First-principles data

Am2Ru2O7 [Fd-3m, cubic] | r2SCAN | Am-projected spin moment magnitude from a calculation with spin-orbit coupling: 5.00 μ_B | net spin magnetisation including spin-orbit coupling: 9.69 μB per formula unit
NaAmO2 [I4_1/amd, tetragonal] | r2SCAN | Am-projected spin moment magnitude from a calculation with spin-orbit coupling: 5.26 μ_B | net spin magnetisation including spin-orbit coupling: 5.84 μB per formula unit
Sc3Hf2Co2 [C2/m, monoclinic] | r2SCAN | Co-projected spin moment magnitude from a calculation with spin-orbit coupling: 0.75 μ_B
Ta2FeCoRh2Zn2 [P-4m2, tetragonal] | r2SCAN | Fe-projected spin moment magnitude from a calculation with spin-orbit coupling: 1.66 μ_B | Co-projected spin moment magnitude from a calculation with spin-orbit coupling: 1.42 μ_B | net spin magnetisation including spin-orbit coupling: 0.22 μB per formula unit
CsAmW2O8 [C2/c] | r2SCAN | Am-projected spin moment magnitude from a calculation with spin-orbit coupling: 5.26 μ_B | net spin magnetisation including spin-orbit coupling: 5.84 μB per formula unit
KCuPuSe3 [Cmcm] | r2SCAN+rVV10 | Pu-projected spin moment magnitude from a calculation with spin-orbit coupling: 4.06 μ_B
Hf3Mn2Si3 [Cmcm] | r2SCAN | Mn-projected spin moment magnitude from a calculation with spin-orbit coupling: 2.74 μ_B
Nb14WFe [Cmmm, orthorhombic] | r2SCAN | Fe-projected spin moment magnitude from a calculation with spin-orbit coupling: 2.31 μ_B
Ni7Pt3 [Pmm2, orthorhombic] | r2SCAN | Ni-projected spin moment magnitude from a calculation with spin-orbit coupling: 0.85 μ_B | Pt-projected spin moment magnitude from a calculation with spin-orbit coupling: 0.31 μ_B | net spin magnetisation including spin-orbit coupling: 6.36 μB per formula unit
Ra2Cu(PO4)2 [C2/m] | r2SCAN+U | Cu-projected spin moment magnitude from a calculation with spin-orbit coupling: 0.72 μ_B
FrCmTe2 [P6_3/mmc, hexagonal] | r2SCAN+rVV10 | abs(ms) on Cm (SOC): 6.69 μ_B
Y4CoAt5 [C2/m] | r2SCAN+rVV10 | Co-projected spin moment magnitude from a calculation with spin-orbit coupling: 0.87 μ_B
Fe2Pd6Pt [P2_1/c, monoclinic] | r2SCAN | Fe-projected spin moment magnitude from a calculation with spin-orbit coupling: 3.47 μ_B | Pd-projected spin moment magnitude from a calculation with spin-orbit coupling: 0.30 μ_B | Pt-projected spin moment magnitude from a calculation with spin-orbit coupling: 0.33 μ_B | net spin magnetisation including spin-orbit coupling: 8.88 μB per formula unit
BiFe(BO3)2 [R-3, rhombohedral] | r2SCAN+U | Fe-projected spin moment magnitude from a calculation with spin-orbit coupling: 4.07 μ_B
Tl3CeSb2Se6 [C2/m] | r2SCAN+rVV10 | Ce-projected spin moment magnitude from a calculation with spin-orbit coupling: 0.99 μ_B | net spin magnetisation including spin-orbit coupling: 0.96 μB per formula unit
TiAuZn4 [P6/mmm, hexagonal] | r2SCAN | Ti-projected spin moment magnitude from a calculation with spin-orbit coupling: 0.40 μ_B
Gd(IO3)3 [P2_1/c, monoclinic] | r2SCAN | Gd-projected spin moment magnitude from a calculation with spin-orbit coupling: 6.86 μ_B | net spin magnetisation including spin-orbit coupling: 6.97 μB per formula unit
HfMnIr2 [P4/mmm, tetragonal] | r2SCAN | Mn-projected spin moment magnitude from a calculation with spin-orbit coupling: 3.88 μ_B
ThFe2C2 [I4/mmm, tetragonal] | r2SCAN | Fe-projected spin moment magnitude from a calculation with spin-orbit coupling: 1.01 μ_B
PuSbTe [P4/nmm, tetragonal] | r2SCAN+rVV10 | Pu-projected spin moment magnitude from a calculation with spin-orbit coupling: 4.77 μ_B
Y3CoTe [P2_1/m, monoclinic] | r2SCAN+rVV10 | Co-projected spin moment magnitude from a calculation with spin-orbit coupling: 1.49 μ_B
BaMnPoO6 [P312, trigonal] | r2SCAN | Mn-projected spin moment magnitude from a calculation with spin-orbit coupling: 2.46 μ_B
Pb2RuCl8 [C2/m, monoclinic] | r2SCAN+rVV10 | Ru-projected spin moment magnitude from a calculation with spin-orbit coupling: 1.23 μ_B
Hf6MnIn2 [P-62m] | r2SCAN | Mn-projected spin moment magnitude from a calculation with spin-orbit coupling: 2.44 μ_B
Zr2NiIr2CuAl2 [P-4m2] | r2SCAN | Ni-projected spin moment magnitude from a calculation with spin-orbit coupling: 0.75 μ_B
Tl3SnV2F9 [P-3m1, trigonal] | r2SCAN+U | V-projected spin moment magnitude from a calculation with spin-orbit coupling: 2.24 μ_B
Rb2NiPu3O12 [R-3m, rhombohedral] | r2SCAN | Ni-projected spin moment magnitude from a calculation with spin-orbit coupling: 1.51 μ_B | net spin magnetisation including spin-orbit coupling: 5.83 μB per formula unit
HfTiMnCo [F-43m] | r2SCAN | Mn-projected spin moment magnitude from a calculation with spin-orbit coupling: 0.36 μ_B | Co-projected spin moment magnitude from a calculation with spin-orbit coupling: 1.03 μ_B
CuMn3Sn2S8 [R3m, rhombohedral] | r2SCAN | Mn-projected spin moment magnitude from a calculation with spin-orbit coupling: 4.06 μ_B
RbTlPuCl6 [P-31c, trigonal] | r2SCAN+rVV10 | Pu-projected spin moment magnitude from a calculation with spin-orbit coupling: 3.68 μ_B | net spin magnetisation including spin-orbit coupling: 3.86 μB per formula unit
Ba3CrSb2O9 [P-3m1] | r2SCAN+U | Cr-projected spin moment magnitude from a calculation with spin-orbit coupling: 2.71 μ_B | net spin magnetisation including spin-orbit coupling: 3.54 μB per formula unit
NaCr2AmO8 [I-4m2, tetragonal] | r2SCAN | Am-projected spin moment magnitude from a calculation with spin-orbit coupling: 5.17 μ_B | net spin magnetisation including spin-orbit coupling: 5.82 μB per formula unit